ordered Y₂Co₂In₀.₅Ga₀.₅ (No. 83) by HSE06 hybrid DFT (remark: doubtful: it relaxed to a cell whose proportions differ from the given one's by over 8%) → average volume per atom 21 Å^3/atom
Sr6PdNi (P-31c), Pt substituting for Pd, 1 in 4 by r2SCAN+rVV10 → energy of substitution -0.9 eV